Calculated properties

bare Mo(110) facet, reaction Ti(NMe2)4 → Ti(NMe2)3* + NMe2* (dissociative adsorption), cell cross-section 1.12 nm² parallel to the surface
functional: r²SCAN+rVV10
Bader charge of the reacting Mo atom at the transition state: 0.02 e
Bader charge of the reacting Ti atom at the transition state: 1.73 e
Bader charge of the reacting N atom at the transition state: -1.20 e

gold (Fm-3m), isolated [111] nanowire with a diameter of 0.56 nm, made, longitudinal transport at 300 K, 10 atoms per period
functional: r²SCAN
remark: not checked against measurements; partly reconstructed from the ideal cut
ballistic conductance: 3.00 G₀
ballistic conductance per cross-sectional area: 0.945 ×10¹⁵ S/m²
ratio to the bulk's ballistic conductance per area: 1.12
ratio to the bulk's conductivity (at the same constant relaxation time): 0.985

reaction 3/2 RuSi(s) + Ru(dmbd)(CO)3(g) → 3/2 SiO2(s) + 5/2 Ru(s) + 13/2 C(s) + 5/2 CH4(g), dmbd: 2,3-dimethylbutadiene
functional: r²SCAN+rVV10//rev-vdW-DF2
remark: this method missed its lab check, putting depositions too far uphill
electronic reaction energy: -9.41 eV
reaction free energy with each gas at 1 bar (200 °C): -9.59 eV
reaction free energy with each gas at 1 bar (300 °C): -9.62 eV
reaction free energy with each gas at 1 bar (400 °C): -9.63 eV

β-Si3N4(0001) with 6.0 NH2 and 6.0 NH per nm², band of the antisymmetric C-H stretch of CH3 bonded to N (the higher in wavenumber of 2 such; one mode per cell) at the reacting site after the step N-H* + Hf(NEtMe)4 → N-Hf(NEtMe)3* + HNEtMe, 1.5 nm² cell
functional: rev-vdW-DF2
remark: the product may have lower forms
mean length of the stretching bonds: 1.103 Å

aminated monoclinic HfO2(001), with 3.8 bridging NH2 and 3.8 bridging OH per nm², surface O atom (bonded to H and 2 Hf; donating an H bond to Br; 0.4 Å below the adsorbate-free surface's top heavy atom) beside reacted HBr (split into Br (on Hf) and H (on O)), coverage 0.95 per nm²
functional: HSE06 ΔSCF on r²SCAN+rVV10 geometries
remark: its lab check passed, but had no case like this; the surface is metastable, as it has a lower form; other products may be lower
core-level O 1s binding energy (from the vacuum level of the adsorbate-free surface, calibrated to one measured line): 536.12 eV
core-level O 1s binding-energy shift (relative to the substrate's own line): 1.42 eV

magnesium oxide, V_{Mg}-V_{O} associate, charge -1, spin 1/2, about C4v symmetry, nucleus: O with 6 Mg at 2.09 to 2.11 Å, 4.67 Å from the atom with the most spin, mean of 4 alike
functional: r²SCAN on HSE06 geometries
remark: in a test radical the isotropic part was over 25% off the all-electron value
isotropic ¹⁷O hyperfine coupling a: -1.68 MHz
axial ¹⁷O hyperfine coupling b (A∥ = a + 2b): -0.18 MHz

silicon, point defect Ta_{i}
functional: HSE06
remark: a lower state may be missing; a charge may not be stable; this method missed its lab check on levels
zero phonon line (electron capture at charge +1): 0.59 eV
relaxation energy (electron capture at charge +1): 0.12 eV
mean phonon energy (electron capture at charge +1): 32 meV
lower bound on the Huang Rhys factor (electron capture at charge +1): 3.8
classical barrier to nonradiative capture (electron capture at charge +1): 0.45 eV
emission peak if radiative (electron capture at charge +1): 0.47 eV

CH3NH2 adsorbed on Ni(111)
functional: rev-vdW-DF2
remark: this method missed its lab check on binding energies
harmonic free energy of adsorption at 10 Pa (200 °C): 0.10 eV
harmonic free energy of adsorption at 10 Pa (300 °C): 0.35 eV
harmonic free energy of adsorption at 10 Pa (400 °C): 0.59 eV

PdNbSi (Pnma), r²SCAN geometry, b < a < c setting
functional: PBEsol + Boltzmann transport with a constant relaxation time
remark: the same calculation in r2SCAN missed its lab check on Hall coefficients for a constant mean free path
ordinary weak-field Hall coefficient at 295 K (negative if electron-like) (field along a): -4.29 ×10⁻¹⁰ m³/C
ordinary weak-field Hall coefficient at 295 K (negative if electron-like) (field along b): -6.29 ×10⁻¹⁰ m³/C
ordinary weak-field Hall coefficient at 295 K (negative if electron-like) (field along c): -3.98 ×10⁻¹⁰ m³/C
ordinary weak-field Hall coefficient at 295 K (negative if electron-like) (averaged over directions): -4.85 ×10⁻¹⁰ m³/C

anatase TiO2 with 4 interstitial H and 1 Ti vacancy in 16 formula units, lowest-energy config. found, stress σ = 0
functional: HSE06 on r²SCAN+rVV10 geometries
remark: the same calculation in r2SCAN+rVV10 missed its lab check; these methods wrongly put other TiO2 phases below rutile
energy relative to the rutile phase: -84.5 meV per formula unit

the gas-phase dissociation GeH3I → GeH3 + I
functional: ωB97M-V//ωB97X-D3(BJ)
remark: not checked against measurements
bond dissociation energy at 0 K: 2.74 eV

the gas-phase dissociative electron attachment e⁻ + SnHF → SnH + F⁻
functional: r²SCAN-D4//ωB97X-D3(BJ)
remark: not checked against measurements
thermochemical threshold energy at 0 K: 1.66 eV

gaseous BH2(NEt2), name: (diethylamino)borane
functional: ωB97M-V//ωB97X-D3(BJ)
remark: not checked against measurements
adiabatic ionization energy: 8.89 eV

substitutional Ti at a site 0.7 Å below the Ru(10-10) surface
functional: rev-vdW-DF2
remark: this method missed its lab check on pure metals
substitution energy (Ti taken from solid Ti, Ru returned to solid Ru): -1.58 eV
segregation energy (from the like site 4.6 Å deep, negative if this site is favored): -0.48 eV

cobalt disilicide (Fm-3m), freestanding 0.38 nm thick membrane with (110) surface orientation, made, 2 ML thick
functional: PBEsol on rescaled r²SCAN geometries
remark: not checked against measurements
excess energy over the bulk crystal (0 K): 0.777 eV/atom
excess energy per nominal surface area (0 K): 1.87 J/m²

glassy InGaZnO4, O atom (bonded to 1 In, 1 Ga and 1 Zn; to 2 In, 1 Ga and 1 Zn without the defect; 3.12 Å from the defect) at an O vacancy (charge 0; the missing O was bonded to 2 In, 1 Ga and 1 Zn; nearest metals In at 1.9 Å, Zn at 2.0 Å, Ga at 2.0 Å, In at 2.1 Å and Zn at 3.3 Å)
functional: r²SCAN
remark: such values missed their lab check; a learned potential made the glass
quadrupole coupling C_Q of ¹⁷O: 4.65 MHz
field-gradient asymmetry η: 0.52

ruthenium aluminide (Pm-3m), uniaxial tension along [111] superimposed on a constant hydrostatic tensile stress of 2 GPa, other stress components relaxed, stress and strain relative to the hydrostatic state
functional: r²SCAN
remark: run without spin, though a magnetic state lies lower at the highest stress
true tensile stress (at 1% tensile strain): 3.10 GPa
true tensile stress (at 2.5% tensile strain): 7.19 GPa
true tensile stress (at 5% tensile strain): 12.8 GPa
true tensile stress (at 7.5% tensile strain): 17.1 GPa
true tensile stress (at 10% tensile strain): 20.2 GPa
true tensile stress (at 12.5% tensile strain): 22.2 GPa

gas-phase dissociative electron attachment e⁻ + InMe(OH) → InMe⁻ + OH
functional: PBE0-D3(BJ)//ωB97X-D3(BJ)
remark: not checked against measurements
thermochemical threshold energy at 0 K: 2.20 eV

OH adsorbed on bare θ-TaN(0001), ending in Ta, undissociated, 1.12 molecules/nm²
functional: vdW-DF2
remark: the same calculation in r2SCAN+rVV10 missed its lab check; the surface is metastable, as it has a lower form; at best metastable, as a reacted form is lower in r2SCAN+rVV10
adsorption energy (negative if bound): -5.11 eV

a-MoO3 surface (4.1 OH nm⁻²) representing the native oxide of molybdenum, reaction O-H* + HfCp2Cl2 → O-Hf(C5H5)Cl2* + CpH (HfCp2Cl2 = dichlorobis(cyclopentadienyl)hafnium), 1.46 nm² surface unit cell, gas-phase pressure of 10 Pa
functional: transition-state theory on HSE06-D3(BJ)//r²SCAN+rVV10
remark: r2SCAN+rVV10 missed its lab check on sticking probabilities; an upper limit; from a constrained structure, not a true saddle; one patch of a glass that a learned potential made; with estimated vibrations
log10 of the rate constant of the reaction from the adsorbed state in s⁻¹ (250 °C): 1.2

bare (001) surface of C54-TiSi2, W atom (bonded to 6 F, and to 2 Si and Ti of the surface) of intact adsorbed WF6, at a coverage of 0.64/nm²
functional: r²SCAN on r²SCAN+rVV10 geometries
remark: the thin slab distorts; the surface is metastable, as it has a lower form; at best metastable, as a reacted form is lower
Bader charge of W (ground state): 2.21 e
Bader charge of W (with the core hole, counting its charge): 1.77 e
adsorbate's gain of Bader electrons with the core hole (which overstates the charge transfer): 1.22

CoCp2 adsorbed on a free sheet of graphene, undissociated, 0.77 molecules/nm²
functional: rev-vdW-DF2//r²SCAN+rVV10
remark: not checked against measurements
adsorption energy (negative if bound): -0.62 eV

one niobium atom on an unsupported 1H-WS2 monolayer with two neighbouring columns of sulfur removed
functional: r²SCAN+rVV10
remark: not checked against measurements; leaving the opening costs more
barrier to pass through the sheet from where it lands: 2.69 eV

OH-terminated amorphous TiO2 (4.1 OH nm⁻²), reaction C2H5O* → C2H4 + O* + H* at a full inhibitor layer of ethanol (bound by EtOH + OH* → C2H5O* + H2O; 4.1 per nm²), cell footprint 1.46 nm²
functional: transition-state theory on ωB97M-V//r²SCAN+rVV10
remark: r2SCAN+rVV10 missed its lab check on layers' densities and losses; one patch of a glass that a learned potential made; the loss may only thin the layer
log10 of the net rate per site in s⁻¹, ignoring competing reactions (150 °C): -7.0
log10 of the net rate per site in s⁻¹, ignoring competing reactions (250 °C): -3.3
log10 of the net rate per site in s⁻¹, ignoring competing reactions (350 °C): -0.8
log10 of the net rate per site in s⁻¹, ignoring competing reactions (450 °C): 1.0

yttrium-doped Hf0.5Zr0.5O2 in the polar Pca2_1 phase, Y on 6.25% of cation sites with compensating V_O on 1.56% of O sites, unstressed, one Hf15Zr15Y2O63 SQS, uniform polarization inversion, SA-type oxygen displacement across the cation planes, Pbcm structure on the path
functional: r²SCAN+rVV10
remark: not checked against measurements
switching barrier: 146.7 meV per formula unit
energy of the reversed state relative to the start, with the dopants left in place: 3.6 meV per formula unit
spontaneous polarization (half the charge switched along c): 66.4 μC/cm²

zinc blende Al0.83Sc0.17N doped with 4.17% Lu on the cation sites, σ = 0, single SQS configuration, Al38Sc8Lu2N48
functional: r²SCAN+rVV10
remark: the same calculation in HSE06 missed its lab check
calculated band gap (counting any defect levels): 3.3 eV

Ag–Re pair (neutral atoms, isolated), best candidate found for the electronic ground state
functional: scalar-relativistic r²SCAN
highest occupied orbital energy (1.5 Å apart): -4.61 eV
highest occupied orbital energy (1.6 Å apart): -4.22 eV
highest occupied orbital energy (1.8 Å apart): -3.77 eV
highest occupied orbital energy (2 Å apart): -4.03 eV
highest occupied orbital energy (2.2 Å apart): -4.11 eV
highest occupied orbital energy (2.4 Å apart): -4.13 eV

electron-impact ion-pair formation from gas-phase TeCl(NH2) giving Te(NH2)⁺ and Cl⁻
functional: r²SCAN-D4//ωB97X-D3(BJ)
remark: not checked against measurements; a ground state's spin is unsure
thermochemical threshold energy at 0 K: 7.28 eV

gas-phase reaction HfCpCl3 + SiH3OSiOSiH3 → Hf(SiCl(OSiH3)2)CpCl2, second reactant: a molecular model of a twofold Si, which is a silylene; surface modeled: silica
functional: transition-state theory with Eckart tunneling on ωB97M-V//ωB97X-D3(BJ)
remark: not checked against measurements; another of the model's groups binds in the highest saddle, which may lie too low; overstated, as the saddle lies below the reactants
log10 of the reaction probability per collision (100 °C, high-pressure limit): -3.1
log10 of the reaction probability per collision (200 °C, high-pressure limit): -4.2
log10 of the reaction probability per collision (300 °C, high-pressure limit): -4.8
log10 of the reaction probability per collision (400 °C, high-pressure limit): -5.3

GaN:Sc (41.7 cat%), layered hexagonal structure with the layers fixed flat, pinned to the wurtzite polymorph's (0001) surface mesh, biaxial in-plane strain of +1%, cation disorder from a single Ga28Sc20N48 SQS
functional: PBEsol
remark: not checked against measurements
energy relative to the wurtzite film: 187.4 meV per formula unit

sinoite (disilicon dinitride oxide), point defect V_{Si}, charge -1, spin 1/2, about C1 symmetry, nucleus: Si with 1 O at 1.63 Å and 3 N at 1.71 to 1.74 Å, 1.71 Å from the atom with the most spin, the higher in isotropic coupling's size of 2 such
functional: PBEsol on HSE06 geometries
remark: this charge is never the stable one
net spin on the atom (in its Voronoi cell): 0.003 electrons

hydroxylated wurtzite ZnO(0001), with 5.6 bridging OH per nm², Ga atom (in C2H6Ga; bonded to 2 C, and to 2 O of the surface) of the adsorbed product of the step O-H* + GaMe3 → O-GaMe2* + CH4, coverage 0.92 per nm²
functional: r²SCAN+rVV10
remark: the slab has an unscreened polarization field; the product may have lower forms
shortest bond length Ga-C: 1.97 Å
longest bond length Ga-C: 1.99 Å
shortest bond length Ga-O (to the surface): 1.89 Å
longest bond length Ga-O (to the surface): 1.98 Å
height above the adsorbate-free surface's top heavy atom: 1.4 Å